Crystal, Case, Theory, Remark, Result
near-interface Si vacancy with added H at Si3N4 on Si(001), 1.2 Å from interface 1 on the Si side, HSE06, one site in one model; the defect moves or rebonds away from this site; includes a wider rearrangement of the stack; the passivant doesn't stay bonded at the defect; its rebonding leaves an atom further out short of a bond; its depth differs with its charge; not checked against measurements, "H binding energy at fixed charge state q = +1 (free-atom reference, positive = bound) 4.21 eV"
a CuInP2S6-type monolayer of AgBiP2Se6 in its polar form, "the polar form is taken with its dipole pointing up, in an applied vertical field D/ε0, positive upward, atoms held fixed", LDA, not checked against measurements, computed E_CBM − E_VBM at -2 V/nm 1.352 eV; computed E_CBM − E_VBM at -1 V/nm 1.363 eV; computed E_CBM − E_VBM at -0.4 V/nm 1.369 eV; computed E_CBM − E_VBM at 0 V/nm 1.374 eV; computed E_CBM − E_VBM at 0.4 V/nm 1.378 eV; computed E_CBM − E_VBM at 1 V/nm 1.384 eV